Computed values

Crystal & System & Method & Remark & Quadrupole coupling C_Q of ¹¹⁵In [MHz] & Field-gradient asymmetry η \\
\hline
underdense amorphous InGaZnO4 of density 5.53 g/cm³ & In atom (neighbours O at 2.15, 2.20, 2.23, 2.24 and 2.27 Å; H at 1.93 Å; nearest metal In at 3.15 Å; 1.93 Å from the defect) at interstitial H (charge -1; as H on metal; nearest metals In at 1.9 Å, In at 2.0 Å, In at 3.6 Å, In at 3.7 Å and In at 3.7 Å) & LAK on r²SCAN geometries & such values missed their lab check, which had only other elements; a learned potential made the glass; usually not the lowest form at this charge & -125 & 0.60 \\